DFT results

DD-PBE0 on HSE06 geometries predicts that Os on Zr's site in monoclinic ZrO2 (space group P21/c) (charge 0, spin 1, about C1 symmetry, nucleus: Zr with 7 O at 2.06 to 2.33 Å, 3.36 Å from the atom with the most spin) (remark: hardly checked against measurements for such a metal; the isotropic part lacks core polarization) has an axial ⁹¹Zr hyperfine coupling b (A∥ = a + 2b) of -0.72 MHz.

DD-PBE0 on HSE06 geometries gives the C–La complex (C_O–La_Zr) in ordered Hf0.5Zr0.5O2 (space group Pc, No. 7) (polar orthorhombic phase, Hf and Zr in alternate (001) planes, charge 0, spin 1/2, on the O site with 1 Hf and 2 Zr at a mean 2.11 Å, about C1 symmetry, nucleus: Zr with 7 O at 2.00 to 2.45 Å and 1 C at 2.18 Å, 2.18 Å from the atom with the most spin) (remark: the isotropic part lacks core polarization) an axial ⁹¹Zr hyperfine coupling b (A∥ = a + 2b) of -4.21 MHz.